{"compound": "Cs5Nb2S4Br9", "space_group": "Immm", "method": "r²SCAN+rVV10", "shear elastic modulus [GPa]": 7, "elastic modulus (E) [GPa]": 19}
{"compound": "RbZnAs", "space_group": "P63/mmc", "method": "r²SCAN+rVV10", "shear elastic modulus [GPa]": 26, "elastic modulus (E) [GPa]": 63}
{"compound": "Cm2O2(CN2)", "space_group": "P-3m1", "method": "r2SCAN meta-GGA", "shear elastic modulus [GPa]": 25.4, "elastic modulus (E) [GPa]": 71}
{"compound": "Hf2Ti2Ag3 intermetallic", "space_group": "I4/mmm", "system": "NSP calculation", "method": "r2SCAN meta-GGA", "shear elastic modulus [GPa]": 51, "elastic modulus (E) [GPa]": 135}
{"compound": "ThVS3", "space_group": "Pnma", "method": "r2SCAN meta-GGA", "shear elastic modulus [GPa]": 44.4, "elastic modulus (E) [GPa]": 114}
{"compound": "ZrPtBe2", "space_group": "Fm-3m", "method": "r2SCAN meta-GGA", "shear elastic modulus [GPa]": 75, "elastic modulus (E) [GPa]": 196}
{"compound": "lead palladium oxide (PbPdO2)", "space_group": "Imma", "method": "DFT (PBE)", "shear elastic modulus [GPa]": 21, "elastic modulus (E) [GPa]": 59}
{"compound": "PbB2O3F2", "space_group": "Iba2", "method": "r²SCAN+rVV10", "shear elastic modulus [GPa]": 46, "elastic modulus (E) [GPa]": 116}